| Formula | Case | Theory | Remark | Result |
|---|---|---|---|---|
| pristine (001) facet of m-HfO2 | surface O atom (bonded to Hf, and to O of the adsorbate; 0.3 Å above the adsorbate-free surface's top heavy atom) beside intact adsorbed O3, adsorbed at an areal density of 0.95/nm² | r2SCAN ΔSCF on r2SCAN+rVV10 geometries | its lab check passed, but had no case like this; the surface is metastable, as it has a lower form; at best metastable, as a reacted form is lower; a bond of the surface opens; less sure, as electrons probably drifted into a level that the hole pulls down | core-level O 1s binding energy (from the vacuum level of the adsorbate-free surface, calibrated to one measured line) 537.31 eV; core-level O 1s binding-energy shift (relative to the substrate's own line) 1.27 eV; final-state (screening) part of the O 1s shift (relative to the substrate's own line) 0.16 eV |
| hydroxylated α-cristobalite SiO2(101) (single silanols, 4.9 OH/nm²) | O atom (in C3H7O2V; bonded to V) of the adsorbed product of the step O-VO(OiPr)2* + H → O-VO(OiPr)* + iPrOH (earlier: VO(OiPr)3 binds at O-H and loses OiPr as iPrOH), adsorbed at an areal density of 0.61/nm² | PBEsol ΔSCF on r2SCAN+rVV10 geometries | its lab check passed, but had no case like this; the product may have lower forms | core-level O 1s binding energy (from the vacuum level of the adsorbate-free surface, calibrated to one measured line) 536.25 eV; core-level O 1s binding-energy shift (relative to the substrate's own line) -1.69 eV |